Simulation summary

We ran DFT (PBE) on orthorhombic Ag5NiSn2 [Pmm2, no. 25] and found that its DOS within ~0.2 eV of EF is 0.362 states/eV per atom.